DFT results

Within HSE06 on r2SCAN geometries, an O atom (bonded to 1 In, 1 Ga and 1 Zn; 2.94 Å from the defect) at interstitial H (charge -1; as H on metal; nearest metals In at 1.9 Å, In at 2.0 Å, Zn at 3.3 Å, Zn at 3.3 Å and Ga at 3.3 Å) in amorphous InGaZnO4 (remark: such values missed their lab check; a learned potential made the glass; usually not the lowest form at this charge; the sign means little, as η is near 1) is found to have a quadrupole coupling C_Q of ¹⁷O of 4.12 MHz.

Within r2SCAN-D4/SMD//B3LYP-D4, the cleavage of the Si–H bond in Si(SiH3)F2-H (Si cluster model) by aqueous HF2⁻ (microsolvated by 3 extra waters, 1 mol/L etchant, associative route) (remark: this method missed its lab check) is found to have a Gibbs energy of the reactant complex relative to the separated reactants (25 °C) of 14.3 kJ/mol, a Gibbs energy of the first transition state relative to the separated reactants (Si-F forms, 25 °C) of 16.4 kJ/mol, a Gibbs energy of the first intermediate relative to the separated reactants (adduct, 25 °C) of -8.4 kJ/mol, a Gibbs energy of the second transition state relative to the separated reactants (Si-F forms and H transfer, 25 °C) of 21.1 kJ/mol, a Gibbs energy of the second intermediate relative to the separated reactants (adduct, 25 °C) of 18.0 kJ/mol and a Gibbs energy of the third transition state relative to the separated reactants (Si-H breaks and H transfer, 25 °C) of 7.6 kJ/mol.

Within a collision-limit estimate on PBE0-D3(BJ) with Lindemann falloff, the gas-phase reaction WOBr4 → WOBr3 + Br (remark: not checked against measurements) is found to have a log10 of an upper bound on the rate constant in s⁻¹ (300 °C, in 100 Pa of N2) of -2.6.

Cr_Si in diamond cubic silicon (Fd-3m) (charge -1, spin 3/2, about C3v symmetry, nucleus: Cr with 4 Si at 2.43 Å, part of the defect and with the most spin) was studied in r2SCAN on HSE06 geometries, where its net spin on the atom (in its Voronoi cell) equals 3.282 electrons.

an O vacancy binding two H atoms in amorphous In-Ga-Zn-O (In:Ga:Zn = 2:1:1) (EF = EC, 8 sampled sites capable of trapping electrons) was studied in HSE06 (remark: a learned potential made the glass; not checked against measurements), where its share of sites whose stable charge is +2 equals 100 %.

Within r2SCAN+rVV10, a single Mo adatom on monolayer MoS2 under 1.5% of biaxial tension (remark: this method missed its lab check on metal adatoms; the adatom is metastable, as it's lower once it enters or rearranges the surface) is found to have an adsorption energy from the free atom (negative if bound) of -1.327 eV.

The growth-type intrinsic stacking fault (I1) on (0001) in aluminum nitride (P63mc) (2×10²⁰ e⁻/cm³ in the conduction band) was studied in LDA on r2SCAN geometries (remark: not checked against measurements), where its fault energy equals 70.9 mJ/m².

Within HSE06-D3(BJ)//r2SCAN+rVV10, the etch step (*O)Si(CH3)3 + HF(g) → (*O)SiF(CH3)2 + CH4(g) (HF replacing CH3) on (101) surface of α-cristobalite SiO2 bearing 2.4 trimethylsiloxy and 2.4 OH groups per nm² (periodic surface cell, 1.63 nm² in area) (remark: not checked against measurements) is found to have an adsorption energy before reaction (negative if bound) of -0.34 eV, a reaction energy (from the separated reactants to the separated products) of -1.63 eV, a reaction energy (from the separated reactants to the separated products, at the best site found) of -1.88 eV and a reaction energy (from the separated reactants to the adsorbed products, before desorption) of -1.83 eV.

Within r2SCAN-D4//ωB97X-D3(BJ), the gas-phase dissociative ionization e⁻ + 1,3,5-C6H3F3 → C6H2F3 (SMILES Fc1[c]c(F)cc(F)c1) + H⁺ + 2 e⁻ (parent molecule: 1,3,5-trifluorobenzene) is found to have a thermochemical threshold energy at 0 K of 18.46 eV.

Within transition-state theory on r2SCAN+rVV10, one HCl molecule in fluorosilicate glass (SiOF) with 7% F (modelled as Si36F8O68) (remark: not checked against measurements; the glass is a bond-switching model; uncertain by an order of magnitude or more; a real film may be far more permeable) is found to have a log10 of the permeability in mol/(m s Pa) (dilute gas, 200 °C, median over 5 cells) of -21.9, a log10 of the permeability in mol/(m s Pa) (dilute gas, 400 °C, median over 5 cells) of -19.8 and a log10 of the permeability in mol/(m s Pa) (dilute gas, 900 °C, median over 5 cells) of -17.6.

the dissociative attachment process e + InF2Cl → F⁻ + InFCl in the gas phase was studied in PBE0-D3(BJ)//ωB97X-D3(BJ) (remark: not checked against measurements), where its thermochemical threshold energy at 0 K equals 1.03 eV.

the gas-phase reaction Co(MeCp)(chd) + NH3 → Co(NH2)(chd) + MeCpH (chd: 1,3-cyclohexadiene) was studied in r2SCAN-D4//PBE0-D3(BJ) (remark: not checked against measurements; a ground state's spin is unsure), where its reaction enthalpy at 298 K equals 208.5 kJ/mol.